Simulation summary

Calculations on Sn2Si5C6Ge (Cm, monoclinic) with PET-OMat-S (machine-learned potential) yield a bulk modulus of 152 GPa. Calculations on Ba2LaRu6Sb6 (Fmmm, orthorhombic) with PET-OMAD-S (machine-learned potential) yield a bulk modulus of 88 GPa. With PBEsol, we obtain for Pb2TeSe (Pmmm, orthorhombic) a bulk modulus of 49 GPa. Calculations on LaRh2Zn5 (Immm, orthorhombic) with PBEsol yield a bulk modulus of 91 GPa. Calculations on zinc-blende CdS (F-43m, cubic) with PBEsol yield a bulk modulus of 62 GPa. Experiment gives CdS (P63mc) a bulk modulus of 62 GPa. Calculations on Sr4Zn2SbP3 (Cm, monoclinic) with MACE-MPA-0 (machine-learned potential) yield a bulk modulus of 43 GPa. With PET-OMat-S (machine-learned potential), we obtain for Be2ZnCd2SSe4 (Cm, monoclinic) a bulk modulus of 57 GPa. Calculations on NbRhAl2 (Cmmm, orthorhombic) with PET-OMat-S (machine-learned potential) yield a bulk modulus of 161 GPa.